At the DFT (r2SCAN) level, tetragonal CrPd₆Sc (P4/mmm, no. 123) shows a magnetic moment of 0.0 μB per atom.
At the r2SCAN shifted to the HSE06 gap level, orthorhombic Li₂MgS₄Si (Pmn2₁, no. 31) shows an onset of direct absorption at 1 per μm of 4.92 eV, a calculated onset above band gap of 0.43 eV, an onset of direct absorption at 10 per μm of 5.54 eV, a direct absorption at 589 nm of 0.00 per μm and an efficiency of an ideal solar cell 0.5 μm thick by direct absorption of 0.0 %.
According to DFT (r2SCAN), TmPtGe2 (Immm) has a states at the Fermi level per eV per atom of its element (Tm 5d) of 0.37, a states at the Fermi level per eV per atom of its element (Pt 5d) of 0.14, a states at the Fermi level per eV per atom of its element (Ge 4s) of 0.030 and a states at the Fermi level per eV per atom of its element (Ge 4p) of 0.19.
According to DFT (r2SCAN), monoclinic AsBiCo (P2₁/c, no. 14) has a mean Bader charge (Co) of -0.01 e, a mean Bader charge (Bi) of 0.32 e and a mean Bader charge (As) of -0.31 e.